Calculated properties

ωB97M-V/SMD//B3LYP-D4 predicts that the second intermediate in the aqueous cleavage of the Sn-O bond of Sn(CH3)(OH)2-OSn(OH)2CH3 (a cluster model of a tin-oxo resist) by HO2⁻ (keeping its O-O bond) (3 further explicit waters, etchant at 1 mol/L, a path on which the metal first binds the new group; at this point: with the bond whole and a new group other than water on the metal) has a bond order (Wiberg) of the Sn–O linkage to the departing fragment of 0.49, an IAO net charge q(Sn) of the central atom of 1.83 e and a leaving-oxygen IAO charge of -0.88 e. ωB97M-V/SMD//B3LYP-D4 predicts that the first transition state in the aqueous cleavage of the Sn-O bond of Sn(OH)2F-OSn(OH)3 (a cluster model of SnO2) by F⁻ (3 further explicit waters, etchant at 1 mol/L, a path on which the metal first binds the new group; at this point: Sn-F forms) has a bond order (Wiberg) of the Sn–O linkage to the departing fragment of 0.41, an IAO net charge q(Sn) of the central atom of 2.01 e, a leaving-oxygen IAO charge of -0.86 e and a Sn-F Wiberg bond order (forming bond) of 0.06. ωB97M-V/SMD//B3LYP-D4 predicts that transition state 2 of the aqueous-phase Sn(OH)<sub>3</sub>-OSn(OH)<sub>3</sub> + HF reaction (Sn–O scission, cluster model of SnO<sub>2</sub>) (2 further explicit waters, etchant at 1 mol/L, a path on which the metal first binds the new group; at this point: Sn-O breaks) has a bond order (Wiberg) of the Sn–O linkage to the departing fragment of 0.04, an IAO net charge q(Sn) of the central atom of 2.03 e and a leaving-oxygen IAO charge of -0.91 e. ωB97M-V/SMD//B3LYP-D4 predicts that the first transition state in the aqueous cleavage of the Sn-O bond of Sn(OH)3-OSi(OH)3 (a cluster model of a silicate of Sn) by H3PO4 (3 further explicit waters, etchant at 1 mol/L, a path on which the metal first binds the new group; at this point: Sn-O forms) has a bond order (Wiberg) of the Sn–O linkage to the departing fragment of 0.62, an IAO net charge q(Sn) of the central atom of 2.02 e, a leaving-oxygen IAO charge of -1.02 e and a Sn-O Wiberg bond order (forming bond) of 0.04. ωB97M-V/SMD//B3LYP-D4 gives the second transition state in the aqueous cleavage of the Sn-O bond of Sn(OH)3-OGa(OH)2(H2O) (a cluster model of an oxide of In, Ga, Zn or Sn, such as IGZO or ITO) by HCl (3 further explicit waters, etchant at 1 mol/L, its parts already together, a path on which the metal first binds the new group; at this point: 2 H transfers) a bond order (Wiberg) of the Sn–O linkage to the departing fragment of 0.48, an IAO net charge q(Sn) of the central atom of 1.84 e and a leaving-oxygen IAO charge of -0.91 e. ωB97M-V/SMD//B3LYP-D4 predicts that the intermediate in the aqueous cleavage of the Sn-O bond of Sn(OH)3-OSn(OH)3 (a cluster model of SnO2) by acetic acid (3 further explicit waters, etchant at 1 mol/L, a path on which the metal first binds the new group; at this point: with the bond whole and a new group other than water on the metal) has a bond order (Wiberg) of the Sn–O linkage to the departing fragment of 0.46, an IAO net charge q(Sn) of the central atom of 1.96 e and a leaving-oxygen IAO charge of -0.87 e. ωB97M-V/SMD//B3LYP-D4 predicts that the second transition state in the aqueous cleavage of the Sn-O bond of Sn(OH)3-OZn(OH)(H2O)2 (a cluster model of an oxide of In, Ga, Zn or Sn, such as IGZO or ITO) by HF2⁻ (3 further explicit waters, etchant at 1 mol/L, a path on which the metal first binds the new group; at this point: H transfer) has a bond order (Wiberg) of the Sn–O linkage to the departing fragment of 0.27, an IAO net charge q(Sn) of the central atom of 1.97 e and a leaving-oxygen IAO charge of -0.83 e. ωB97M-V/SMD//B3LYP-D4 gives the transition state in the aqueous cleavage of the Sn-O bond of Sn(OH)3-OSn(OH)3 (a cluster model of SnO2) by water (2 further explicit waters, in pure water, hydrolysis; at this point: Sn-O breaks) a bond order (Wiberg) of the Sn–O linkage to the departing fragment of 0.03, an IAO net charge q(Sn) of the central atom of 1.98 e and a leaving-oxygen IAO charge of -0.92 e. ωB97M-V/SMD//B3LYP-D4 predicts that the second transition state in the aqueous cleavage of the Sn-O bond of Sn(OH)3-OSn(OH)3 (a cluster model of SnO2) by HCl (3 further explicit waters, etchant at 1 mol/L, its parts already together, a path on which the metal first binds the new group; at this point: Sn-O breaks) has a bond order (Wiberg) of the Sn–O linkage to the departing fragment of 0.05, an IAO net charge q(Sn) of the central atom of 1.85 e and a leaving-oxygen IAO charge of -0.90 e. ωB97M-V/SMD//B3LYP-D4 gives the first transition state in the aqueous cleavage of the Sn-O bond of Sn(OH)3-OZn(OH)(H2O)2 (a cluster model of an oxide of In, Ga, Zn or Sn, such as IGZO or ITO) by F⁻ (3 further explicit waters, etchant at 1 mol/L, a path on which the metal first binds the new group; at this point: Sn-F forms) a bond order (Wiberg) of the Sn–O linkage to the departing fragment of 0.47, an IAO net charge q(Sn) of the central atom of 1.95 e, a leaving-oxygen IAO charge of -0.98 e and a Sn-F Wiberg bond order (forming bond) of 0.06. ωB97M-V/SMD//B3LYP-D4 gives the second transition state in the aqueous cleavage of the Sn-O bond of Sn(OH)3-OZn(OH)(H2O)2 (a cluster model of an oxide of In, Ga, Zn or Sn, such as IGZO or ITO) by HCl (3 further explicit waters, etchant at 1 mol/L, its parts already together, a path on which the metal first binds the new group; at this point: Sn-O breaks) a bond order (Wiberg) of the Sn–O linkage to the departing fragment of 0.08, an IAO net charge q(Sn) of the central atom of 1.83 e and a leaving-oxygen IAO charge of -1.10 e. ωB97M-V/SMD//B3LYP-D4 gives the first intermediate in the aqueous cleavage of the Sn-O bond of Sn(OH)3-OGa(OH)2(H2O) (a cluster model of an oxide of In, Ga, Zn or Sn, such as IGZO or ITO) by HCl (3 further explicit waters, etchant at 1 mol/L, its parts already together, a path on which the metal first binds the new group; at this point: with the bond whole and a new group other than water on the metal) a bond order (Wiberg) of the Sn–O linkage to the departing fragment of 0.60, an IAO net charge q(Sn) of the central atom of 1.83 e, a leaving-oxygen IAO charge of -1.00 e and a Sn-Cl WBO (newly formed bond) of 0.64.